A neutral Ge vacancy (site 2 of 3) in monoclinic Sn2Si4C3Ge3 (space group Pm, monoclinic) (24-atom supercell, referenced to the pure elements) was studied in r2SCAN meta-GGA (remark: doubtful), where its E_form equals 0.21 eV.
Within mBEEF, a neutral B interstitial defect in rhombohedral SrAg3Se3 (space group R-3, rhombohedral) (28-atom supercell, referenced to the pure elements) (remark: doubtful: it includes the strain energy of another functional's geometry) is found to have an E_form of -0.72 eV.
Within MACE-MPA-0 (machine-learned potential), triclinic BaIrO5 (space group P-1, triclinic) is found to have a lowest optical-branch frequency at the BZ center (negative for an imaginary mode) of 51.69 cm⁻¹.
A neutral Ag vacancy (next to 2 Ag, 4 Cu, 2 Ni and 4 Sn) in monoclinic Ag2Cu3NiSn2 (space group Pm, monoclinic) (32-atom supercell) was studied in DFT-LDA, where its electronic DOS in a window of about ±0.4 eV centered on the Fermi energy equals 0.395 states/eV per atom.
A (100) slab of tetragonal CuIn2AsTe2 (space group I-4m2, tetragonal) (4.4 Å thick film) was studied in PET-OMat-S (machine-learned potential), where its surface formation energy equals 0.30 J m⁻².
Ge on the Ga site in tetragonal Ti3Pt2Ga (space group P4/mmm, tetragonal) (1 in every 4 substituted) was studied in DFT (PBEsol), where its substitutional energy equals -0.14 eV.
Within SevenNet-l3i5 (machine-learned potential), a neutral Si vacancy (site 9 of 9) in monoclinic SnSi3 (space group Pm, monoclinic) (24-atom host supercell, Si-rich regime) is found to have an E_form of 0.38 eV.
monoclinic RbTi5Se8 (space group C2/m, monoclinic) was studied in HSE06 hybrid DFT, where its electronic DOS in a window of about ±0.4 eV centered on the Fermi energy equals 0.353 states/eV per atom.
tetragonal FePt4 (space group I4/m, tetragonal) was studied in r2SCAN-L, where its magnetic moment equals 0.86 μB/atom.
Within mBEEF, CaAg6Al6 (space group C2/m) is found to have an electronic DOS in a window of about ±0.4 eV centered on the Fermi energy of 0.278 states/eV per atom.
orthorhombic Pd2Cu3Ga8 (space group Cmmm, orthorhombic) was studied in WC, where its electronic DOS in a window of about ±0.4 eV centered on the Fermi energy equals 0.315 states/eV per atom.
An isolated sheet of monoclinic Ti2STe3 (space group Pm, monoclinic) (2-layer) was studied in r2SCAN+D3(BJ) (remark: doubtful), where its WF equals 5.03 eV.
Within HSE06 hybrid DFT, tetragonal Zr3Fe2Ir (space group P4/mmm, tetragonal) is found to have a theoretical electronic band gap of 0.00 eV.
A (001) slab of orthorhombic YCuS2 (space group P2_12_12_1, orthorhombic) (18.5 Å thick film) was studied in DFT-LDA, where its theoretical minimum direct energy gap equals 1.070 eV.
Neutral As on the Ge site (site 3 of 3) in tetragonal La2Pd4Ge3As (space group P4mm, tetragonal) (30-atom supercell) was studied in rVV10, where its electronic DOS in a window of about ±0.4 eV centered on the Fermi energy equals 0.511 states/eV per atom.
A neutral Te vacancy (next to 4 Zn) in rhombohedral MgZn6Se5Te2 (space group R3m, rhombohedral) (42-atom supercell, referenced to the pure elements) was studied in AM05 (remark: doubtful: it includes the strain energy of another functional's geometry), where its E_form equals 2.81 eV.
Within DFT (PBEsol), As substituting for N in Hf2InN (space group R-3m) (1 in 7) is found to have an electronic DOS in a window of about ±0.4 eV centered on the Fermi energy of 0.385 states/eV per atom.
Within HISS, a (11-20) slab of rhombohedral InAl4AsSb4 (space group R3m, rhombohedral) (8.7 Å thick film) is found to have a theoretical electronic band gap of 1.60 eV.
Within DFT (PBEsol), Li on the Au site in monoclinic TiAu4 (space group C2/m, monoclinic) (1 in every 24 substituted) (remark: doubtful: the average over energy may be far from the value at the Fermi level itself, and can even change the other way) is found to have an electronic DOS in a window of about ±0.4 eV centered on the Fermi energy of 0.688 states/eV per atom.
Within PET-OMAD-S (machine-learned potential), a (001) slab of orthorhombic Mg3MoN3 (space group Cmcm, orthorhombic) (8.9 Å thick film) is found to have a surface formation energy of 0.88 J m⁻².
A (10-10) slab of hexagonal Ti6PtGe2 (space group P-62m, hexagonal) (18.6 Å thick film) was studied in r2SCAN meta-GGA, where its theoretical electronic band gap equals 0.00 eV.
Within PET-MAD-S 1.6 (machine-learned potential), triclinic MgGaAlSe2TeS (space group P1, triclinic) is found to have a K0 of 37 GPa.
orthorhombic Ba4ZnAg2Al (space group Pmm2, orthorhombic) was studied in DFT (PBEsol), where its electronic DOS in a window of about ±0.4 eV centered on the Fermi energy equals 0.914 states/eV per atom.
Zr on the Ga site (site 1 of 2) in 3R-GaSe (1 in every 14 substituted) was studied in r2SCAN+rVV10, where its substitutional energy equals 0.81 eV.